{"formula": "Al1 Ga2 Ge2 Pt1 Sc3", "sg": "Amm2", "xc": "r2SCAN", "unscreened Drude plasma frequency ħω_p [eV]": 3.13, "lowest principal unscreened plasma frequency [eV]": 2.78, "lowest bulk plasmon energy [eV]": 15.67, "percentage of solar radiation absorbed by an opaque slab [%]": 49, "visible transmittance T_vis at a film thickness of 10 nm [%]": 19, "bandwidth of hyperbolic dispersion [eV]": 0.00}
{"formula": "Ag1 Mg6 Pd10", "sg": "P-31m", "xc": "r2SCAN", "average volume of magnesium atoms by Bader partitioning [Å³]": 5.4, "average volume of palladium atoms by Bader partitioning [Å³]": 21.6, "average volume of silver atoms by Bader partitioning [Å³]": 20.7}
{"formula": "Fr3(B12H12)Br", "sg": "R-3m", "xc": "r2SCAN", "volume per atom [Å³/atom]": 14}
{"formula": "Hf2ZrNi4Bi2Sb2", "sg": "I-42m", "xc": "r2SCAN", "volume per atom [Å³/atom]": 20}
{"formula": "Cl2 Cs2 Mn1 O6 V2", "sg": "Cmm2", "xc": "r2SCAN+U", "average volume of cesium atoms by Bader partitioning [Å³]": 36.4, "average volume of manganese atoms by Bader partitioning [Å³]": 12.1, "average volume of vanadium atoms by Bader partitioning [Å³]": 7.8, "average volume of oxygen atoms by Bader partitioning [Å³]": 18.1, "average volume of chlorine atoms by Bader partitioning [Å³]": 32.7}
{"formula": "Al2 Au1 Ca1 Zn1", "sg": "Imm2", "xc": "r2SCAN", "spectral reflectance R(λ) at 450 nm [%]": 55, "spectral reflectance R(λ) at 550 nm [%]": 60, "spectral reflectance R(λ) at 633 nm [%]": 64, "spectral reflectance R(λ) at 650 nm [%]": 64}
{"formula": "As4 Mo1", "sg": "C2/c", "xc": "r2SCAN", "Mo 4d orbital occupancy per atom": 5.6, "occupied Mo 4d band center relative to the Fermi level [eV]": -2.64, "As 4s orbital occupancy per atom": 1.6, "occupied As 4s band center relative to the Fermi level [eV]": -11.95, "As 4p orbital occupancy per atom": 3.3, "occupied As 4p band center relative to the Fermi level [eV]": -4.47}
{"formula": "Ag1 B1 Hg2 S4", "sg": "Pmn21", "xc": "GW (G₀W₀@r2SCAN)", "computed direct gap E_g^dir [eV]": 1.64, "quasiparticle residue at the top of the valence band": 0.75, "quasiparticle renormalization factor Z at the CBM": 0.78, "computed band gap with SOC [eV]": 1.63, "computed direct gap E_g,dir with spin-orbit coupling included [eV]": 1.63}